Simulation summary

Task: estimate the SCAN result for TlKS in Pnma.
Answer: cell volume per atom 30.0 Å³/atom

Q: What does OFR2 give for silicon substituting for carbon (Si_C) in TiNb3CN3 in Pm-3m (sublattice concentration 1/4)?
A: The DOS within ~0.4 eV of E_F is 0.452 states/eV per atom.